Q: What does r2SCAN+rVV10 give for the reaction O-H* + AlMe2(OiPr) → O-AlMe2* + iPrOH (AlMe2(OiPr) = isopropoxodimethylaluminium) at a full inhibitor layer of (dimethylamino)trimethylsilane (bound by SiMe3(NMe2) + H* → SiC3H9* + C2H7N; 2.8 per nm²) on amorphous SiO2 with 4.1 OH per nm² (1.45 nm² cell) (remark: not checked against measurements; one patch of a glass that a learned potential made; the slab has a lower form)?
A: The transition-state energy relative to the separated reactants is 0.06 eV, the activation energy E_a referenced to the adsorbed state is 0.73 eV, the adsorbed-product state energy with respect to the isolated reactants is -0.62 eV and the reaction energy from the separated reactants to the separated products is -0.40 eV.

Q: What does rev-vdW-DF2//r2SCAN+rVV10 give for the reaction [C2H6N]* + Hf(MeCp)2Me(OMe) → Me* + [C2H6N]Hf(MeCp)2(OMe) (Hf(MeCp)2Me(OMe) = methoxo(methyl)bis(methylcyclopentadienyl)hafnium) at a full inhibitor layer of bis(dimethylamino)dimethylsilane (bound by SiMe2(NMe2)2 → SiC4H12N* + C2H6N*; 1.3 per nm²) on pristine W(110) (1.48 nm² of surface per supercell) (remark: not checked against measurements; from a constrained structure, not a true saddle)?
A: The transition-state energy relative to the separated reactants is 2.09 eV and the activation energy E_a referenced to the adsorbed state is 2.76 eV.